We ran PBEsol on a (001)-oriented tricobalt tetraselenide surface (No. 12) (slab thickness = 5.3 Å) and found that its density of states within about 0.2 eV of the Fermi level is 0.856 states/eV per atom, its spin polarisation near the Fermi level is -6.91 % and its largest spin moment on one atom is 0.488 μB.
We ran PBEsol on the (0001) surface of dhcp Co (P63/mmc) (9.9 Å film) and found that its density of states within about 0.2 eV of the Fermi level is 0.941 states/eV per atom, its spin polarisation near the Fermi level is -67.24 % and its largest spin moment on one atom is 1.759 μB.
We ran r²SCAN on NbW2CrP2 (No. 99) and found that its density of states within about 0.2 eV of the Fermi level is 0.466 states/eV per atom.
We ran rev-vdW-DF2 on a (001)-cut slab of AuSn4 (~10 Å thick, outermost Sn replaced by Sb) and found that its density of states within about 0.2 eV of the Fermi level is 0.374 states/eV per atom.
We ran LDA on a sheet of TaMoO4 (Pm) (1 layer) and found that its density of states within about 0.2 eV of the Fermi level is 0.295 states/eV per atom.
We ran r²SCAN on a (101)-oriented manganese disilicide surface (No. 140) (slab thickness = 7.2 Å) (remark: doubtful) and found that its density of states within about 0.2 eV of the Fermi level is 0.610 states/eV per atom.
We ran LDA on a (11-20)-oriented Ti2CN surface (No. 166) (slab thickness = 6.0 Å) and found that its density of states within about 0.2 eV of the Fermi level is 0.539 states/eV per atom.
We ran PBE on a (11-20)-oriented CoCu surface (No. 187) (slab thickness = 3.7 Å) and found that its density of states within about 0.2 eV of the Fermi level is 1.071 states/eV per atom, its spin polarisation near the Fermi level is -61.67 % and its largest spin moment on one atom is 1.912 μB.
We ran PBE on a (11-20)-oriented GeSiC surface (No. 156) (slab thickness = 5.0 Å) and found that its density of states within about 0.2 eV of the Fermi level is 0.248 states/eV per atom.
When a (001)-oriented IrCo2 surface (No. 15) (slab thickness = 8.3 Å) is calculated with PBE, the density of states within about 0.2 eV of the Fermi level is 1.489 states/eV per atom, the spin polarisation near the Fermi level is -16.20 % and the largest spin moment on one atom is 1.775 μB.
When a (010)-oriented Nb3V2N5 surface (No. 38) (slab thickness = 14.3 Å) is calculated with PBEsol, the density of states within about 0.2 eV of the Fermi level is 0.376 states/eV per atom.
We ran r²SCAN on CuFeOSe (P3m1) (remark: not the ground state) and found that its density of states within about 0.2 eV of the Fermi level is 0.461 states/eV per atom, its mean Fermi velocity is 2.508 10⁵ m/s, its spin polarisation near the Fermi level is -47.23 % and its largest spin moment on one atom is 3.448 μB.
When Mn2PAs (No. 26) is calculated with AM05, the density of states within about 0.2 eV of the Fermi level is 0.531 states/eV per atom, the spin polarisation near the Fermi level is -51.70 % and the largest spin moment on one atom is 1.539 μB.
When a (001)-cut slab of Hf2Au (thickness ≈ 12 Å) is calculated with PBEsol, the density of states within about 0.2 eV of the Fermi level is 1.383 states/eV per atom.
We ran PBE on a (110)-oriented HfZrN2 surface (No. 123) (slab thickness = 4.6 Å) and found that its density of states within about 0.2 eV of the Fermi level is 0.511 states/eV per atom.
When a (110)-oriented CrTi3ZrN5 surface (No. 107) (slab thickness = 6.4 Å) is calculated with PBEsol, the density of states within about 0.2 eV of the Fermi level is 0.363 states/eV per atom, the spin polarisation near the Fermi level is -4.53 % and the largest spin moment on one atom is 2.291 μB.